{"compound": "ordered CuIn0.5Al0.5O2", "space_group": "C2/m", "system": "ε_biax = -0.5% in the (010) plane", "method": "PBE+U+D3", "calculated band gap [eV]": 1.16}
{"compound": "ordered NiGe0.5Si0.5", "space_group": "Pmn21", "system": "+1.5% uniaxial deformation along [001]", "method": "GGA-PBE", "calculated band gap [eV]": 0.00}
{"compound": "HfSnTe4", "system": "2D sheet", "method": "PW91", "calculated band gap [eV]": 0.00}
{"compound": "Sb2B3N5", "space_group": "Fmm2", "method": "GGA-PBE", "calculated band gap [eV]": 0.00}